First-principles data

compound; space group; theory; result
SnGe₈Pb₃; Pmm2; vdW-DF-cx; average DOS within approximately ±0.4 eV of the Fermi level 0.176 states/eV per atom
Nb₆Ga₂C; P4/mmm; r2SCAN meta-GGA; formation energy per atom -0.3 eV/atom